When PrSn<sub>2</sub>(100) surface (Cmmm) (t<sub>film</sub> = 4.5 Å) is calculated with DFT-PBEsol, the vacuum work function is 3.24 eV.

When the (100) surface of Fe2Pd3Ni (C2/m) (11.8 Å film) is calculated with DFT-HSE06, the vacuum work function is 4.29 eV.

We ran DFT-HSE06 on the (100) surface of Zr4RhGa (I422) (13.3 Å film) and found that its vacuum work function is 3.32 eV.

We ran r2SCAN+rVV10 on the (010) surface of Fe2CoNi3 (Cmmm) (10.4 Å film) and found that its vacuum work function is 4.76 eV.

We ran WC on VWSn(110) surface (I4/mmm) (t<sub>film</sub> = 4.5 Å) and found that its vacuum work function is 4.43 eV.

When Fe<sub>2</sub>Co<sub>3</sub>Ge(10-10) surface (P-3m1) (t<sub>film</sub> = 10.3 Å) is calculated with r2SCAN+rVV10, the vacuum work function is 4.44 eV.

When MoCoNi<sub>2</sub>Si<sub>5</sub>(100) surface (I-4m2) (t<sub>film</sub> = 5.6 Å) is calculated with vdW-DF2, the vacuum work function is 4.92 eV.

When Ti<sub>2</sub>Pt<sub>3</sub>(010) surface (Cmcm) (t<sub>film</sub> = 7.1 Å) is calculated with DFT-r2SCAN, the vacuum work function is 4.51 eV.

We ran DFT-r2SCAN on Sc<sub>3</sub>Pd<sub>7</sub>(100) surface (C2/m) (t<sub>film</sub> = 21.1 Å) and found that its vacuum work function is 3.62 eV.

When MnAuAg(110) surface (I4mm) (t<sub>film</sub> = 9.4 Å) is calculated with DFT-PBEsol, the vacuum work function is 4.71 eV.

We ran r2SCAN+D3(BJ)-ATM on Sr<sub>2</sub>Pd(100) surface (I4/mcm) (t<sub>film</sub> = 11.1 Å) and found that its vacuum work function is 2.37 eV.

When NbW<sub>2</sub>Mo<sub>8</sub>(100) surface (C2/m) (t<sub>film</sub> = 11.2 Å) is calculated with DFT-PBEsol, the vacuum work function is 4.09 eV.

When the (110) surface of MgIrRhAl (F-43m) (10.7 Å film) is calculated with optB88-vdW, the vacuum work function is 4.74 eV.

We ran r2SCAN+rVV10 on an isolated sheet of Ag<sub>2</sub>TcBr<sub>6</sub> (R-3) (1-layer) and found that its vacuum work function is 5.99 eV.

We ran DFT-PBEsol on WPt<sub>3</sub>Cu<sub>2</sub>(101) surface (P4/mmm) (t<sub>film</sub> = 10.7 Å) and found that its vacuum work function is 5.10 eV.

We ran DFT-r2SCAN on SrGa<sub>5</sub>(11-20) surface (P6/mmm) (t<sub>film</sub> = 11.4 Å) and found that its vacuum work function is 3.37 eV.